DFT results

amorphous InGaZnO4, Zn atom (neighbours O at 1.98, 2.00 and 2.01 Å; H at 1.65 Å; nearest metal Zn at 2.66 Å; 1.65 Å from the defect) at an O vacancy holding one H (charge +1; as H on metal; the missing O was bonded to 1 Ga and 3 Zn; nearest metals Zn at 1.8 Å, Zn at 1.9 Å, Zn at 2.6 Å, Ga at 3.0 Å and In at 3.4 Å) / HSE06 on r2SCAN geometries (remark: such values missed their lab check; a learned potential made the glass) / ⁶⁷Zn C_Q: -14.9 MHz / EFG tensor asymmetry: 0.33